Q: What does rev-vdW-DF2//r2SCAN+rVV10 give for the reaction C4H11O3Si* + H* → Si(nBu)(OH)3 at a full inhibitor layer of butyltrihydroxysilane (bound by Si(nBu)(OH)3 + OH* → SiC4H11O3* + H2O; 4.2 per nm²) on a-HfO$_2$ slab with 6.7 surface OH per nm² (1.19 nm² supercell) (remark: r2SCAN+rVV10 missed its lab check on layers' densities and losses; one patch of a glass that a learned potential made; the reference surface relaxed to a lower form)?
A: The energy barrier to reaction is 0.77 eV, the ΔE$_{rxn}$ (adsorbed products) is 0.21 eV, the reaction energy with products at infinite separation is 2.13 eV and the desorption energy of the gaseous by-product is 1.92 eV.

Q: What does rev-vdW-DF2//r2SCAN+rVV10 give for the reaction N-H* + Ru(dmbd)(CO)3 → N-Ru(CO)3(dmbd·H)* (Ru(dmbd)(CO)3 = tricarbonyl(2,3-dimethylbutadiene)ruthenium) on TiN(111), with a full layer of NH in the places of the next N (0.93 nm² cell) (remark: r2SCAN+rVV10 missed its lab check on barriers; a structure isn't fully relaxed; crowded by its periodic images; the path was followed in a higher electronic state)?
A: The activation energy from the adsorbed state is 2.12 eV and the saddle-point energy relative to the isolated reactants is 1.57 eV.

Task: estimate the RPBE//r2SCAN+rVV10 result for the reaction C8H20NSi* + H2O → SiMe2(nBu)(NMe2) + OH* at a full inhibitor layer of butyl(dimethylamino)dimethylsilane (bound by SiMe2(nBu)(NMe2) → SiC8H20N* + ½ H2; 2.0 per nm²) on clean W(110) surface (1.48 nm² supercell) (remark: r2SCAN+rVV10 missed its lab check on layers' densities and losses; a higher saddle may lie on the way).
Answer: activation energy from the adsorbed state 0.79 eV and saddle-point energy relative to the isolated reactants 1.30 eV

Task: estimate the HSE06-D3(BJ)//r2SCAN+rVV10 result for the reaction Si-H* + MoOCl4 → Si-Cl* + MoHOCl3 on H-terminated Si(110) (one H per top-layer Si atom) (1.25 nm² supercell) (remark: r2SCAN+rVV10 missed its lab check on barriers; an electron probably moves on adsorption; its electronic state is in doubt; the path was followed in a higher electronic state).
Answer: activation energy from the adsorbed state 1.27 eV

Q: What does rev-vdW-DF2//r2SCAN+rVV10 give for the reaction Ge-H* + Ru(dmbd)(CO)3 → Ge-Ru(CO)3(dmbd·H)* (Ru(dmbd)(CO)3 = tricarbonyl(2,3-dimethylbutadiene)ruthenium) on hydrogen-passivated Si$_{0.5}$Ge$_{0.5}$(100)-(2×1) surface with a single H on every dimer atom (1.22 nm² supercell) (remark: r2SCAN+rVV10 missed its lab check on barriers; one random arrangement of the alloy; the saddle may be that of another motion)?
A: The activation energy from the adsorbed state is 1.34 eV and the saddle-point energy relative to the isolated reactants is 0.83 eV.

Q: What does HSE06-D3(BJ)//r2SCAN+rVV10 give for the reaction Hf(NEtMe)4 → Hf(NEtMe)3* + NEtMe* (opening one of the surface's Si-O bonds; Hf(NEtMe)4 = tetrakis(ethylmethylamido)hafnium) on amorphous SiO$_2$ slab bearing 4.1 surface Si-CH$_3$ groups per nm² (1.45 nm² supercell) (remark: r2SCAN+rVV10 missed its lab check on barriers; a lower path may exist; may include the release of crowding strain; one patch of a glass that a learned potential made; the saddle covers only part of the step; the slab may have a lower form)?
A: The activation energy from the adsorbed state is 1.79 eV and the saddle-point energy relative to the isolated reactants is 0.77 eV.

Task: estimate the HSE06-D3(BJ)//r2SCAN+rVV10 result for the reaction Ru(PhEt)* + H2 → RuH(PhEt·H)* on amorphous Si3N4 with 4.3 NH2 and 4.3 NH per nm², carrying the product of Ru(PhEt)(Et-chd) → Ru(PhEt)* + Et-chd (1.16 nm² supercell) (remark: not checked against measurements; a lower path may exist; a spin crossing wasn't calculated; includes a rearrangement of the surface; its edge-sharing tetrahedra may be unusually reactive; one patch of a glass that a learned potential made; the precursor's own reaction is doubtful; the reference surface relaxed to a lower form; the slab has a lower form; the surface rearranged as it relaxed).
Answer: activation energy from the adsorbed state 0.47 eV

Task: estimate the r2SCAN+rVV10 result for the reaction MoF6 → MoF5* + F* on clean Ru(10$\bar{1}$0) surface (0.92 nm² supercell) (remark: this method missed its lab check on barriers; r2SCAN+rVV10's magnetism here may be an artefact).
Answer: activation energy from the adsorbed state 0.21 eV and saddle-point energy relative to the isolated reactants -3.14 eV

Q: What does r2SCAN+rVV10 give for the reaction Ru(EtCp)2 → C14H17Ru* + H* (by C-H scission; Ru(EtCp)2 = bis(ethylcyclopentadienyl)ruthenium) at a full inhibitor layer of aniline (bound by aniline → C6H6N* + ½ H2; 3.9 per nm²), less one molecule per cell, on bare Cu(100) (1.01 nm² cell) (remark: not checked against measurements; crowded by its periodic images; the inhibitors move aside, over an unknown barrier)?
A: The activation energy from the adsorbed state is 1.63 eV.